Simulation summary

We ran rSCAN on NaTlMnH6 (#216) (remark: not the ground state) and found that its maximum local spin moment is 2.959 μ_B.